InScO3 (No. 194), (0001) biaxial strain, ε = -0.5%
functional: PBEsol
strain normal to the (0001) plane: 0.367 %

Zr4Ti2NbN7 (No. 166), (0001) biaxial strain, ε = +1%
functional: PBE
strain normal to the (0001) plane: -0.906 %